DFT results

Within r2SCAN meta-GGA, Pt5 Rh1 [P-62m] is found to have a theoretical band gap of 0.00 eV.

Mo1 Ni2 Pt2 [C2/m] was studied in PBEsol+DMFT, where its theoretical band gap equals 0.00 eV.

Pt1 S3 Se3 Sn2 [Cm] was studied in HSE06 hybrid DFT, where its theoretical band gap equals 1.68 eV.

Within DFT (PBEsol), Cs2 O3 Pb2 [R-3m] is found to have a theoretical band gap of 1.20 eV.

Within DFT (PBEsol), Al3 As6 Ga1 In2 [C222] (in the unit cell of In2GaAl3Sb6) is found to have a theoretical band gap of 0.00 eV.

As1 Cd1 I1 Sr1 [R-3m] was studied in TASK, where its theoretical band gap equals 1.51 eV.

NaPbIrH6 [P3m1] was studied in r²SCAN+rVV10, where its theoretical band gap equals 2.17 eV.

Ca4N2ClI [P-6m2] (at 2 GPa) was studied in TPSSh, where its theoretical band gap equals 3.08 eV.

Ba1 Ca1 [P-3m1] was studied in HSE06 hybrid DFT, where its theoretical band gap equals 0.00 eV.

C3 O1 Ti4 [Cmmm] was studied in HSE06 hybrid DFT, where its theoretical band gap equals 0.00 eV.

Within DD-RSH-CAM, delafossite copper aluminum oxide [R-3m] (-3% equibiaxial strain in (11-20)) is found to have a theoretical band gap of 4.58 eV.

Ba1 Pt5 [P6/mmm] was studied in r²SCAN+D3(BJ)-ATM, where its theoretical band gap equals 0.00 eV.

ZrTi3B4 [Pmm2] was studied in r2SCAN meta-GGA, where its theoretical band gap equals 0.00 eV.

Within DFT (PBEsol), Rb2YScS4 [P-3m1] is found to have a theoretical band gap of 1.90 eV.

Ag2 Au1 In1 [P4/mmm] was studied in HSE06 hybrid DFT, where its theoretical band gap equals 0.00 eV.

Within HSE06+D3(BJ), Hf4 S2 Se5 Te1 [P3m1] is found to have a theoretical band gap of 0.00 eV.